Simulation summary

According to r2SCAN meta-GGA, the Pt3In/Ge(001) contact has an interfacial energy of -0.14 J/m^2.
According to r2SCAN meta-GGA, Ti3Cu4 on Si(001) has an interfacial energy of -0.11 J/m^2.
At the r2SCAN meta-GGA level, the LaS/N-terminated diamond(001) contact shows an interfacial energy of 1.84 J/m^2.
According to r2SCAN meta-GGA, ZrSi2 on Si(001), with segregated Cl has an interfacial energy of 0.74 J/m^2.